Simulation summary

Crystal, Symmetry, Theory, Result
zirconium iridium phosphide (ZrIrP), Pnma, r²SCAN, interband ε2 (0.5 eV) 30; interband ε2 (0.75 eV) 22; interband ε2 (1 eV) 17; interband ε2 (1.25 eV) 18; interband ε2 (1.5 eV) 24; interband ε2 (2 eV) 28
Ba-Au-Al compound BaAu2Al2, I4/mmm, r²SCAN, interband ε2 (0.5 eV) 51; interband ε2 (0.75 eV) 32; interband ε2 (1 eV) 40; interband ε2 (1.25 eV) 29; interband ε2 (1.5 eV) 18; interband ε2 (2 eV) 12
ordered ZrGa0.75Al0.25, Pmm2, r²SCAN, interband ε2 (3 eV) 13; interband ε2 (5 eV) 9.2
hafnium nickel arsenide (HfNi4As2), P42/mnm, r²SCAN, interband ε2 (3 eV) 12; interband ε2 (5 eV) 9.2
lanthanum palladium bismuth arsenide (La2Pd4BiAs3), P-4m2, r²SCAN, interband ε2 (0.5 eV) 53; interband ε2 (0.75 eV) 38; interband ε2 (1 eV) 28; interband ε2 (1.25 eV) 21; interband ε2 (1.5 eV) 15; interband ε2 (2 eV) 15
BaAuSb2, Cmcm, r2SCAN+rVV10, interband ε2 (0.5 eV) 22; interband ε2 (0.75 eV) 10; interband ε2 (1 eV) 11; interband ε2 (1.25 eV) 10; interband ε2 (1.5 eV) 8.9; interband ε2 (2 eV) 11
Y-In-Ga compound YInGa2, P4/mmm, r²SCAN, interband ε2 (0.5 eV) 59; interband ε2 (0.75 eV) 19; interband ε2 (1 eV) 30; interband ε2 (1.25 eV) 44; interband ε2 (1.5 eV) 38; interband ε2 (2 eV) 27
Nb-Pd-Pt compound NbPd3Pt4, I4/mmm, r²SCAN, interband ε2 (0.5 eV) 87; interband ε2 (0.75 eV) 84; interband ε2 (1 eV) 69; interband ε2 (1.25 eV) 71; interband ε2 (1.5 eV) 49; interband ε2 (2 eV) 31
calcium iridium germanide (Ca2Ir3Ge4), Cmce, r²SCAN, interband ε2 (3 eV) 10; interband ε2 (5 eV) 9.3
indium tin selenide (InSnSe2), I4mm, r2SCAN+rVV10, interband ε2 (3 eV) 19; interband ε2 (5 eV) 6.9
nickel aluminum silicide (Ni3Al9Si), P63/mmc, r²SCAN, interband ε2 (3 eV) 14; interband ε2 (5 eV) 8.0
YGeS, P4/nmm, r²SCAN, interband ε2 (0.5 eV) 4.6; interband ε2 (0.75 eV) 2.7; interband ε2 (1 eV) 2.9; interband ε2 (1.25 eV) 7.9; interband ε2 (1.5 eV) 14; interband ε2 (2 eV) 4.3
Mg-Pt-In compound Mg3Pt3In, R-3m, r²SCAN, interband ε2 (3 eV) 8.3; interband ε2 (5 eV) 4.6
Ba2Ga4AlGe3, P-4m2, r²SCAN, interband ε2 (0.5 eV) 47; interband ε2 (0.75 eV) 39; interband ε2 (1 eV) 31; interband ε2 (1.25 eV) 23; interband ε2 (1.5 eV) 22; interband ε2 (2 eV) 24
scandium manganese ruthenium carbide (ScMnRu2C), P4/mmm, r²SCAN, interband ε2 (0.5 eV) 55; interband ε2 (0.75 eV) 40; interband ε2 (1 eV) 25; interband ε2 (1.25 eV) 15; interband ε2 (1.5 eV) 15; interband ε2 (2 eV) 21
Ti-Ta-Pt compound TiTaPt2, P4/mmm, r²SCAN, interband ε2 (0.5 eV) 31; interband ε2 (0.75 eV) 21; interband ε2 (1 eV) 25; interband ε2 (1.25 eV) 36; interband ε2 (1.5 eV) 33; interband ε2 (2 eV) 23